First-principles data

With binary-encounter-Bethe (BEB) theory on Hartree-Fock orbitals with an ωB97M-V threshold, we obtain for gaseous Me-amd (name: the neutral radical of the N,N'-dimethylacetamidinato ligand) (remark: not checked against measurements) a Maxwellian electron-impact ionization rate coefficient at Te = 2 eV of 2.2e-16 m³/s, a Maxwellian electron-impact ionization rate coefficient at Te = 3 eV of 1.9e-15 m³/s, a Maxwellian electron-impact ionization rate coefficient at Te = 5 eV of 1.4e-14 m³/s and a Maxwellian electron-impact ionization rate coefficient at Te = 10 eV of 8.2e-14 m³/s.